At the r2SCAN+rVV10 level, orthorhombic ordered Si₀.₅Sn₀.₅ in Imm2, orthorhombic shows an average volume per atom of 28.3 Å3/atom. According to PBEsol, trigonal HfV₂N₃ in P3̄m1, trigonal has a near-Fermi-level density of states (DOS, window half-width ≈ 0.2 eV) of 0.701 states/eV per atom, an intraband plasma frequency ω_p (isotropic average) of 5.367 eV, an unscreened plasma energy in the basal plane of 5.334 eV, a c-axis Drude plasma frequency of 5.433 eV, a (ρλ)_avg over directions of 6.984 10⁻¹⁶ Ω m² and an in-plane ρλ product of 6.857 10⁻¹⁶ Ω m².